vdW-DF-cx gives YNiPt4 in Cmmm, no. 65 (remark: doubtful: it includes the strain energy of another functional's geometry) a mixing enthalpy with respect to P6/mmm YNi5 and P6/mmm YPt5 of -61.90 meV/atom.